Calculated properties

Q: What does optB88-vdW//rev-vdW-DF2 give for Ti(CH3)Cl_ad → Ti(CH3)_ad + Cl_ad on Al-terminated γ-TiAl (110) (remark: the same calculation in rev-vdW-DF2 missed its lab check)?
A: The activation barrier from the adsorbed reactant is 0.95 eV.

Q: What does r2SCAN+rVV10//rev-vdW-DF2 give for the reaction AlH3(N(CH3)3)* → AlH2(N(CH3)3)* + H* on Al-terminated θ-CuAl2(001) precovered with 21.9 Cu per nm² (1.46 nm² cell) (remark: the same calculation in rev-vdW-DF2 missed its lab check on clean surfaces' barriers; the surface itself rearranges; the layer rearranges into a lower form than its reference; an adsorbed state may be short-lived; it may split as it lands; the layer has a lower arrangement that the search missed; the barrier may be far too high, as the path may not begin at the reactant's lowest pose; counts from the reactant's rearranged layer; the top may be too high, as its layer is in a higher form than the reactant's; the layer is metastable; the top lies below the separated reactants or products)?
A: The activation barrier from the adsorbed reactant is -0.17 eV.

Q: What does RPBE//rev-vdW-DF2 give for the reaction CH3N(CH3)CH2CHN(CH)CH3* → CH3N(CH3)CH2CHN(C)CH3* + H* on Al/Co-terminated CoAl(110)?
A: The activation barrier from the adsorbed reactant is 0.48 eV.

Q: What does rev-vdW-DF2 give for the reaction N2* → 2 N* on Ru(0001) precovered with 11.8 O per nm² (1.02 nm² cell) (remark: this method missed its lab check on clean surfaces' barriers)?
A: The activation barrier from the adsorbed reactant is 3.09 eV, the reverse activation barrier from the separately adsorbed products is 2.33 eV, the energy of the transition state relative to the gas-phase reactant is 2.81 eV and the energy of the transition state less that on the clean surface, both relative to the gas is 2.12 eV.